Simulation summary

With PW6B95-D3(BJ)//ωB97X-D3(BJ), we obtain for the gas-phase ligand exchange VCl4 + SiH2I2 → VCl3I + SiH2ClI (remark: not checked against measurements) a reaction enthalpy at 298 K of -13.2 kJ/mol.
Calculations on BP (space group F-43m) doped with Te to 2.7×10²¹ cm⁻³ (6.25% substitution of P) (periodic charge-neutral doping, pristine r2SCAN lattice constants, SOC not included) with HSE06 on r2SCAN geometries (remark: not checked against measurements) yield a band velocity relative to the undoped band's (corrected for the array's band folding, at the Fermi surface) of 1.02, a spectral weight kept by the unfolded band (at the Fermi surface) of 97 %, a share of the band on Te (at the Fermi surface) of 8.8 % and a share of the band on the replaced atom before doping (at the Fermi surface) of 3.9 %.